| Compound | Space group | Theory | Mass per unit volume [g/cm^3] | Signed distance to the hull of all other phases (positive above) [meV atom⁻¹] | Cohesive energy (E_coh) [eV per atom] | DOS at EF [per eV per atom] |
|---|---|---|---|---|---|---|
| K2Rh2Zn4As5 | I4/mmm | r²SCAN | 5.46 | 37 | 3.03 | 0.13 |